* Ba3Rh2BiO9 [P-3m1]: DFT-LDA (remark: doubtful) maximum local spin moment 0.036 μB
* B3 ZnO, substitutional Pt on the Zn site (Pt_Zn), 1 in 16: GGA-PBEsol maximum local spin moment 1.206 μB
* LaCu2O4 [I41/a]: HSE06 hybrid DFT (remark: doubtful: the cells may differ in a second way, such as a distortion that only some of them made, so their differences needn't come from the stated change) maximum local spin moment 0.483 μB
* SrPuO4 [R-3m], (11-20) slab, 3.9 Å film: r2SCAN meta-GGA maximum local spin moment 2.438 μB
* Ti3Sn12S15P2Se13 [Cm], far pair: DFT-LDA maximum local spin moment 0.006 μB
* RbCrCl3 [C2/c], (110) surface, 12.0 Å film: vdW-DF2 (remark: not the ground state) maximum local spin moment 3.834 μB
* Mn3Ge [Pm-3m], (311) surface, 4.3 Å film: r2SCAN meta-GGA (remark: doubtful: this method may have relaxed the cell to another structure than the given one) maximum local spin moment 4.199 μB
* BaOsF6 [R-3], (11-20) slab, 7.5 Å film: HSE06 hybrid DFT maximum local spin moment 1.189 μB
* AgCuHgSnTe4 [I-4], neutral Sn vacancy, 32-atom cell: HSEsol maximum local spin moment 0.225 μB
* Sr2FeNbO6 [P21/c], (010) slab, 8.3 Å film: HISS (remark: not the ground state) maximum local spin moment 4.250 μB
* TaNbVO6 [Cm]: r2SCAN meta-GGA maximum local spin moment 2.598 μB, mixing energy relative to Ta2VO6 and Nb2VO6 in the C2/m structure -0.628 meV atom⁻¹
* MgFePO5 [P1]: optB88-vdW maximum local spin moment 3.643 μB
* Mn2CoAl [F-43m]: BEEF-vdW (remark: doubtful: the moment doesn't fit the electron count, so bands are partly filled on this k-mesh) maximum local spin moment 3.176 μB
* wadsleyite (Mg2SiO4) [Imma], Mo substituting for Mg (site 2 of 3), 1 in 16: r2SCAN meta-GGA (remark: doubtful: differences from other cells or methods may come from unequal k-meshes, smearings or other settings) maximum local spin moment 1.263 μB
* Cd4MnSe4Te [I-4]: r2SCAN meta-GGA maximum local spin moment 4.453 μB
* Tl2MnSnTe4 [I-42m], (100) slab, 12.6 Å film: GGA-PBEsol (remark: not the ground state) maximum local spin moment 4.274 μB